DFT results

Ge4 Y5 (Cmce)
functional: r²SCAN
phonon cutoff energy: 24 meV

Li5 Tl2 (R-3m)
functional: r²SCAN
phonon cutoff energy: 46 meV

MoNiP (P-62m)
functional: r²SCAN
phonon cutoff energy: 52 meV

Al1 Hf1 Rh4 Zn2 (P4/mmm)
functional: PBEsol + SOC
phonon cutoff energy: 39 meV

C2 Mo1 Pr2 (P42/mnm)
functional: r²SCAN
phonon cutoff energy: 76 meV

La7Ni3 (P63mc)
functional: r²SCAN
phonon cutoff energy: 17 meV

NiAs-type TiAs (P63/mmc)
functional: r²SCAN
phonon cutoff energy: 36 meV

GaAlN2 (Pmc21), holes
functional: PBEsol on HSE06 bands + SOC
phonon cutoff energy: 105 meV

ErRh2Si2 (I4/mmm)
functional: r²SCAN
phonon cutoff energy: 58 meV

ZrPtAl (P-62m)
functional: PBEsol + SOC
phonon cutoff energy: 42 meV